gas-phase protolysis Ni(CH2CHCH2)2 + CH3C(O)OH → Ni(CH2CHCH2)(CH3C(O)O) + CH3CHCH2 / ωB97M-V//ωB97X-D3(BJ) (remark: this method missed its lab check on transition metals' reaction enthalpies) / enthalpy of reaction at 298 K: -47.0 kJ/mol / ΔG of reaction at 100 °C and 1 bar: -52.6 kJ/mol / ΔG of reaction at 200 °C and 1 bar: -53.7 kJ/mol / ΔG of reaction at 300 °C and 1 bar: -54.7 kJ/mol / ΔG of reaction at 400 °C and 1 bar: -55.5 kJ/mol
dried amorphous SiO2, with strained, exposed Si and 1.4 free OH per nm², C atom (bonded to 2 H, O and C; one of 4 alike) of intact adsorbed Si(OEt)4, coverage 0.69 per nm² / r²SCAN ΔSCF on r²SCAN+rVV10 geometries (remark: its lab check passed, but had no case like this; one small patch, and a learned potential made the glass; the surface is metastable, as it has a lower form; at best metastable, as a reacted form is lower) / C 1s BE (vs. E_vac of the adsorbate-free surface, one-point calibration to experiment): 292.39 eV